DFT results

* 3C-SiC in F-43m: LDA (remark: doubtful: it includes the strain energy of another functional's geometry) energy relative to the P63mc phase 1.08 meV atom⁻¹
* delta1-MoN: PET-MAD-S 1.6 (machine-learned potential) energy relative to the P63mc phase 100.1 meV atom⁻¹
* cadmium sulfide (CdS) in P63/mmc: PET-MAD-S 1.6 (machine-learned potential) energy relative to the P63mc phase 113.4 meV atom⁻¹
* wurtzite ZnS, initial structure: wurtzite: r²SCAN energy relative to the P63mc phase 1.30 meV atom⁻¹
* tungsten nitride (WN) in F-43m: revPBE (remark: doubtful: it includes the strain energy of another functional's geometry) energy relative to the P63mc phase 364.4 meV atom⁻¹
* zinc-blende HfC in F-43m: PBEsol (remark: doubtful: it includes the strain energy of another functional's geometry) energy relative to the P63mc phase 99.79 meV atom⁻¹
* tin sulfide (SnS2) in Fd-3m: PBE+D3(BJ)+SOC (remark: doubtful: it includes the strain energy of another functional's geometry) energy relative to the P63mc phase 4.33 meV atom⁻¹
* gallium selenide (GaSe) in Fm-3m: PBE+D3(BJ) (remark: doubtful) energy relative to the P63mc phase 146.4 meV atom⁻¹
* calcium germanide (CaGe2) in I4/mmm: r²SCAN (remark: doubtful: it includes the strain energy of another functional's geometry) energy relative to the P63mc phase 254.2 meV atom⁻¹